DFT results

1. calcium rhodium nitride (Ca2RhN2) (space group I4/mmm, No. 139), (001) slab, slab thickness = 6.1 Å: v2-sregTM E_vac − EF 2.52 eV
2. magnesium copper tin selenide (MgCu2SnSe4) (space group P-42m, No. 111), I substitutional on Se, 1-in-16 replacement: DFT-HSE06 (remark: doubtful: it includes the strain energy of another functional's geometry) substitutional energy 0.87 eV
3. ordered Sn0.2Si0.8C (space group P3m1, No. 156), B substitutional on Si (site 1 of 4), 1-in-16 replacement: MACE-MPA-0 (machine-learned potential) substitutional energy 1.95 eV
4. lithium oxide (Li2O) (space group Fm-3m, No. 225), Sc substitutional on Li, 1-in-32 replacement: DFT (LDA) (remark: doubtful: the moment doesn't fit the electron count, so bands are partly filled on this k-mesh) net magnetic moment of the simulation cell (spin only) 1.408 μB, largest local spin magnetic moment μ_spin 0.292 μB
5. A15 Mo3Si (space group Pm-3n, No. 223), Rh substitutional on Mo, 1-in-24 replacement: HSEsol D(E) averaged from about 0.4 eV below to about 0.4 eV above EF 0.411 states/eV per atom
6. intermetallic TiRh (space group Cmcm, No. 63), (010) slab, slab thickness = 9.3 Å: DFT-r2SCAN D(E) averaged from about 0.2 eV below to about 0.2 eV above EF 0.680 states/eV per atom
7. strontium silver bismuth antimonide (Sr2Ag4BiSb3) (space group C222, No. 21), As substitutional on Sb (4-fold site), 1-in-9 replacement: DFT-PBEsol (remark: doubtful) D(E) averaged from about 0.4 eV below to about 0.4 eV above EF 0.239 states/eV per atom
8. NiCuS4 (space group C2/c), sheet, 1 layer: r2SCAN+rVV10 formation energy -0.17 eV/atom
9. barium copper bismuth selenide (BaCuBiSe3) (space group P-1, No. 2), Cd substitutional on Cu, 1-in-6 replacement: DFT-HSE06 (remark: doubtful: it includes the strain energy of another functional's geometry) substitutional energy 0.76 eV
10. Y5RhAu4 (space group P4/mmm): DFT-HSE06 computed energy band gap 0.00 eV
11. DyAl3 (space group Pm-3m), (111) surface, 9.7 Å film: DFT-r2SCAN D(E) averaged from about 0.2 eV below to about 0.2 eV above EF 1.355 states/eV per atom, degree of spin polarisation around EF -65.00 %, largest local spin magnetic moment μ_spin 4.813 μB
12. intermetallic AuAl (space group P6_3/mcm, No. 193), (0001) slab, slab thickness = 9.5 Å: DFT-PBEsol D(E) averaged from about 0.2 eV below to about 0.2 eV above EF 0.307 states/eV per atom
13. Fe2Rh8Zn2Sn3Pb (space group I4/mmm, No. 139): DFT-r2SCAN D(E) averaged from about 0.4 eV below to about 0.4 eV above EF 0.491 states/eV per atom, degree of spin polarisation around EF -44.21 %, maximum phonon frequency at Γ (simulation cell) 221.2 1/cm, largest local spin magnetic moment μ_spin 3.418 μB, alloy formation enthalpy from the P4/mmm parent compounds FeRh4ZnPb2 and FeRh4ZnSn2 3.523 meV per atom
14. galena (PbS) (space group Fm-3m), Ta substituting for Pb, 1 in 16: r2SCAN-L (remark: doubtful: it includes the strain energy of another functional's geometry) substitutional energy 1.99 eV
15. intermetallic Pt5In3 (space group Pbam, No. 55): DFT-r2SCAN formation energy -0.50 eV/atom
16. intermetallic BaPdZn2 (space group Cmcm, No. 63), Pt substitutional on Pd, 1-in-8 replacement: DFT-r2SCAN D(E) averaged from about 0.4 eV below to about 0.4 eV above EF 0.462 states/eV per atom
17. potassium iron molybdenum oxide (KFeMo2O8) (space group P-3m1, No. 164), (10-10) slab, slab thickness = 9.8 Å: DFT-HSE06 largest local spin magnetic moment μ_spin 3.050 μB
18. silver gallium telluride (AgGaTe2) (space group P2_1/c, No. 14), (010) slab, slab thickness = 8.2 Å: SOGGA (remark: doubtful: it includes the strain energy of another functional's geometry) surface energy σ 0.26 J/m²
19. hafnium vanadium oxide (HfV2O6) (space group C2/m, No. 12): HISS net magnetic moment μ 0.22 μB/atom
20. potassium sodium lanthanum chloride (KNa2LaCl6) (space group R3, No. 146): DFT-r2SCAN lattice constant a 7.249 Å, lattice parameter c 19.38 Å
21. intermetallic LaPdSn2 (space group Cmcm, No. 63), (001) slab, slab thickness = 9.3 Å: r2SCAN+SOC computed energy band gap 0.00 eV
22. intermetallic Co2PdCu3Sn2 (space group Fmmm, No. 69): DFT-PBEsol volume per atom 13.5 Å³ per atom
23. CaGaAlS4 (space group C2/c), Sn substituting for Ga, 1 in 6: PBEsol+D3 (remark: doubtful: it includes the strain energy of another functional's geometry) substitutional energy 1.47 eV
24. BaTeO4 (space group P2_1/c, No. 14), (001) slab, slab thickness = 13.5 Å: DFT-PBEsol EA 3.02 eV
25. cesium potassium iodide (Cs2KI3), (11-20) slab, t_film ≈ 10 Å, surface ∥ parent {110}_cubic, outermost Cs → Tl: DFT-HSE06 computed energy band gap 3.94 eV
26. molybdenum nitride (Mo3N2) (space group R-3m, No. 166), (10-11) slab, slab thickness = 4.9 Å: DFT-HSE06 (remark: doubtful: it includes the strain energy of another functional's geometry) surface energy σ 2.59 J/m²
27. InGa5N5Sb (space group P3m1), neutral N vacancy (site 1 of 5), 36-atom cell, from the pure elements: DFT-r2SCAN E_form 2.68 eV
28. δ-Cr: DFT (LDA) D(E) averaged from about 0.4 eV below to about 0.4 eV above EF 0.804 states/eV per atom
29. La2Pt3InSi4 (space group P-4m2), neutral La vacancy, 30-atom cell, from the pure elements: DFT-r2SCAN E_form 4.72 eV
30. Ba3Al2GeSi, (100) slab, film thickness ~11 Å, plane indexed on the ordered lattice: DFT-r2SCAN computed energy band gap 0.00 eV
31. intermetallic Ag3Sn (space group I4/mmm, No. 139), (100) slab, slab thickness = 8.4 Å: MS0 (remark: doubtful: the k-mesh, or the interpolation on it, may be too coarse) D(E) averaged from about 0.2 eV below to about 0.2 eV above EF 0.412 states/eV per atom
32. YScAuAg (space group F-43m), (110) surface, 4.9 Å film: r2SCAN+D3(BJ)-ATM (remark: doubtful) D(E) averaged from about 0.2 eV below to about 0.2 eV above EF 0.961 states/eV per atom